crystal & case & functional & remark & RI & birefringence δ & lab value \\
\hline
chalcopyrite-type ZGP & r2SCAN-optimized structure & HSE06 & on the structure from r²SCAN, of the electrons alone, at long wavelengths & 3.11 & 0.0361 & refractive index 3.1 (chalcopyrite, mid-infrared), size of the birefringence 0.0397 (single crystal, long-infrared value) \\